WNi6Ga (P4/mmm); DFT-r2SCAN; D(EF) with spin-orbit interaction: 0.76 per eV per atom